{"formula": "4H-SiC, doped with 10^17 cm⁻³ Al, grown at 1700 °C with anion share 0.5 and 10^−1 bar of hydrogen, annealed at 1200 °C", "xc": "VASP (PBEsol with hybrid band edges)", "remark": "hydrogen from H2 or its compound with the anion, whichever gives it the lower chemical potential", "log10 of the holes per cm³": 15.26, "log10 of the compensating charge per cm³": 13.58, "supersaturation [eV]": -1.59}
{"formula": "GaP grown in a hydrogen ambient (10^−2 bar, 700 °C, anion share 0.2) with Be at a doping level of 10^15.4 cm⁻³ and given a post-growth anneal at 500 °C", "xc": "VASP (PBEsol with hybrid band edges)", "log10 of the holes per cm³": 15.40, "supersaturation [eV]": -1.28}